When the point defect Si(Ge)^{0} in ordered Ge0.25Si0.75 (Pmm2) (+1% biaxial strain in the (100) plane (cubic {110}), 32-atom supercell, Si-rich conditions) is calculated with RPBE (remark: doubtful: it includes the strain energy of another functional's geometry), the defect formation enthalpy ΔH_f is -0.03 eV.
We ran LDA on an atomically thin sheet of α-titanium trichloride (1L) and found that its work function Φ is 5.31 eV.
We ran PBE+D3(BJ) on ordered GaTe0.5Se0.5 (Cm) and found that its electron band mass is 0.19 m₀.
We ran SevenNet-l3i5 (machine-learned potential) on Au1 Pd1 Sn2(10-10) surface (P-3m1) (d_slab = 14.7 Å) and found that its surface energy γ is 0.48 J/m^2.